r²SCAN+rVV10 predicts that the HfIr3(100) [Pm-3m]/SrCuAs(10-10) [P6_3/mmc] interface has a shortest distance across of 2.45 Å and an interface dipole of 1.51 eV. r²SCAN+rVV10 gives the InS(010) [Pnnm]/CuPN2(100) [I-42d] interface a shortest distance across of 2.12 Å and an interface dipole of 1.07 eV.